Calculations on gaseous Mo(NH2)3 (name: triamidomolybdenum) with ωB97M-V//ωB97X-D3(BJ) (remark: spin-contaminated) yield a change in the anion's energy on relaxing from the neutral's geometry of -0.02 eV.